crystal, space group, case, functional, surface energy σ [J m⁻²]
Ni3TiS5, P-3m1, "(0001) face, spin polarisation off", DFT (PBE), 0.01